With LAK with a full core hole on r²SCAN geometries, we obtain for an O atom (neighbours Ga at 1.84 Å (which has 5 O), Zn at 1.98 Å (4 O), In at 2.11 Å (5 O), In at 2.35 Å (6 O)) in a-In–Ga–Zn–O with cation ratio In:Ga:Zn = 1:1:2 (quenched sample no. 3, free of defects, convolved with a 1 eV broadening function, energies calibrated on the observed peak of ZnO) (remark: not checked against measurements; a learned potential made the glass) a cross section at the 1st of 2 maxima in the O K-edge NEXAFS spectrum of 1.04 Mb and a X-ray absorption cross-section σ at the 2nd of 2 O K-edge peaks of 0.58 Mb.
Calculations on an O atom (neighbours Ga at 1.96 Å (which has 4 O), In at 2.11 Å (5 O), In at 2.16 Å (5 O), In at 2.65 Å (6 O); 1.96 Å from the defect) at an O vacancy (charge +2; the missing O was bonded to 3 In and 1 Ga; nearest metals In at 2.2 Å, In at 2.3 Å, In at 2.4 Å, Ga at 2.4 Å and In at 3.1 Å) in amorphous In-Ga-Zn oxide (In:Ga:Zn = 4:1:1) (1 eV broadening, energy scale calibrated to ZnO's measured peak) with r²SCAN with a full core hole (remark: not checked against measurements; a learned potential made the glass) yield a cross section at the 1st of 3 maxima in the O K-edge NEXAFS spectrum of 1.26 Mb, a X-ray absorption cross-section σ at the 2nd of 3 O K-edge peaks of 0.56 Mb and a σ$_{abs}$ at the 3rd of 3 O K-edge peaks of 0.47 Mb.